CsTlHfO3 (space group C2/m) by hybrid DFT (HSE06) -> calculated energy band gap 3.5 eV
NiMn2I2 (space group P-3m1) by hybrid DFT (HSE06) -> calculated energy band gap 0.0 eV
BaYb2F6 (space group P-62m) by PBE0 -> calculated energy band gap 3.4 eV
Ba2AgWO6 (space group I4/m) by DFT (r2SCAN) -> calculated energy band gap 0.1 eV
La4Fe3O12 (space group P-1) by r2SCAN+U -> calculated energy band gap 0.3 eV
RbZnP3O9 (space group R3) by DD-r2SCANH with spin-orbit coupling -> calculated energy band gap 9.9 eV
BeHF (space group Cmc21) by r2SCAN+rVV10 -> calculated energy band gap 6.0 eV
K4Ca2As2Te (space group I4/mmm), start: HSE06 by GW (G₀W₀@HSE06) -> calculated energy band gap 2.8 eV
BaSnF4 (space group P4/nmm) by hybrid DFT (HSE06) -> calculated energy band gap 4.4 eV
SrSn2P2 (space group R-3m) by hybrid DFT (HSE06) -> calculated energy band gap 0.1 eV
RuBeP (space group P4/nmm) by DFT (r2SCAN) -> calculated energy band gap 0.0 eV
Lu2Bi2Hf3S12 (space group C2/m) by hybrid DFT (HSE06) -> calculated energy band gap 2.0 eV
alpha-manganese(IV) oxide by r2SCANh -> calculated energy band gap 2.6 eV [experiment: band gap 1.3 eV (α)]
CrB-type scandium monosilicide by DFT-PBE -> calculated energy band gap 0.0 eV [experiment: band gap 0 eV (metallic, no gap)]
Tl2HgGeTe4 (space group I-42m), start: r²SCAN by GW (G₀W₀@r2SCAN) -> calculated energy band gap 0.6 eV
OsAl2 (space group I4/mmm) by hybrid DFT (HSE06) -> calculated energy band gap 1.0 eV
cubic perovskite caesium calcium bromide by r2SCAN0 -> calculated energy band gap 6.7 eV
Hg2SnF6 (space group R-3) by hybrid DFT (HSE06) -> calculated energy band gap 4.2 eV
KScSe2 (space group P-3m1) by r2SCAN+rVV10 -> calculated energy band gap 1.7 eV
Ba2LaAuO6 (space group C2/m) by hybrid DFT (HSE06) -> calculated energy band gap 3.4 eV
chromium antimonate (space group Cmmm) by r2SCAN+rVV10 -> calculated energy band gap 1.6 eV
Be2CrO4H (space group P-3m1) by r2SCAN+rVV10 -> calculated energy band gap 3.2 eV
K2S (space group Fm-3m) by hybrid DFT (HSE06) -> calculated energy band gap 3.4 eV
ZrSnCl6 (space group P-31c) by hybrid DFT (HSE06) -> calculated energy band gap 3.7 eV
Ti2Ni9Sn (space group R-3m) by DFT (r2SCAN) -> calculated energy band gap 0.0 eV
SrHgO2 (space group R-3m) by hybrid DFT (HSE06) -> calculated energy band gap 4.0 eV
LiMnS2 (space group Pnnm) by hybrid DFT (HSE06) -> calculated energy band gap 1.5 eV
Tm2Zr3Pd10Sn5 (space group R-3m) by DFT-PBE (remark: 4f levels left out) -> calculated energy band gap 0.0 eV
SrMgBiF (space group P4/nmm) by hybrid DFT (HSE06) -> calculated energy band gap 1.4 eV
CsYHgTe3 (space group Cmcm) by HSEsol -> calculated energy band gap 1.7 eV
BaSbCl (space group Pnma) by DFT-PBE -> calculated energy band gap 0.0 eV
Al3SeS2Cl3 (space group Pmn21) by hybrid DFT (HSE06) -> calculated energy band gap 4.7 eV